DFT results

GGA-PBEsol gives the neutral Ir_Te defect (site 2 of 2) in triclinic Ir3Te4Se4 in P-1, No. 2 (supercell of 33 atoms) a density of states within about 0.4 eV of the Fermi level of 0.397 states/eV per atom.

rev-vdW-DF2 predicts that the Sn_Pt defect in monoclinic PtPdS4 in P2/m, No. 10 (1 out of 4) has a density of states within about 0.4 eV of the Fermi level of 0.204 states/eV per atom.

GGA-PBE gives the Fe_Mn defect in trigonal V2Mn in P-3m1, No. 164 (1 out of 9) a density of states within about 0.4 eV of the Fermi level of 0.841 states/eV per atom.

GGA-PBEsol gives Zr2CSn MAX phase in P63/mmc a density of states within about 0.4 eV of the Fermi level of 0.386 states/eV per atom.

r²SCAN+SOC gives Bi substituting for Ta (site 2 of 2) in TaWN2 in Pmm2 (1 in 6) a density of states within about 0.4 eV of the Fermi level of 0.324 states/eV per atom.

LDA predicts that cubic ordered YZn0.5Hg0.5 in Fm-3m, No. 225 has a density of states within about 0.4 eV of the Fermi level of 0.937 states/eV per atom.

rev-vdW-DF2 gives TiSnSe4 in Pmn21 a density of states within about 0.4 eV of the Fermi level of 0.402 states/eV per atom.

vdW-DF-cx predicts that the Ir_Pt defect (site 4 of 4) in orthorhombic Fe4Pt5Ni7 in Cmm2, No. 35 (dopant: Ir, 10%) has a density of states within about 0.4 eV of the Fermi level of 0.955 states/eV per atom, a spin polarisation near the Fermi level of -42.20 %, a net spin moment of the cell of 37.84 μB and a largest spin moment on one atom of 3.068 μB.

r²SCAN gives Mo3B in Cmcm a density of states within about 0.4 eV of the Fermi level of 0.602 states/eV per atom.

GGA-PBE gives tetragonal FeSe in P4/nmm, No. 129 (remark: doubtful) a density of states within about 0.4 eV of the Fermi level of 0.802 states/eV per atom.

LDA gives Cd substituting for Ag (next to 4 Au and 4 Pd) in PdAu2Ag2Sb in P-4m2 (25% Cd) a density of states within about 0.4 eV of the Fermi level of 0.425 states/eV per atom.

r²SCAN gives the neutral V_La defect in tetragonal LaIrSi3 in I4mm, No. 107 (supercell of 25 atoms) a density of states within about 0.4 eV of the Fermi level of 0.315 states/eV per atom.